amorphous InGaZnO4 (cooled at 3 K/ps), O atom (bonded to 1 In, 1 Ga and 1 Zn; 2.88 Å from the defect) at an O vacancy (charge 0; the missing O was bonded to 1 In, 1 Ga and 2 Zn; nearest metals Zn at 1.7 Å, Ga at 1.8 Å, Zn at 2.3 Å, In at 2.4 Å and Zn at 2.9 Å); HSE06 on r2SCAN geometries (remark: such values missed their lab check; a learned potential made the glass; the sign means little, as η is near 1); NQCC C_Q for ¹⁷O 4.77 MHz
LaGa2 (P6/mmm), r2SCAN structure; GGA-PBEsol (remark: the lattice has imaginary phonons at 295 K in one or more functionals); ρλ along the a axis at constant λ 15.6 ×10⁻¹⁶ Ω m²; ρ₀λ product along c (constant mean free path approximation) 20.9 ×10⁻¹⁶ Ω m²; product of bulk resistivity and electron mean free path ρ0λ (constant λ, conductivity averaged over directions) 17.0 ×10⁻¹⁶ Ω m²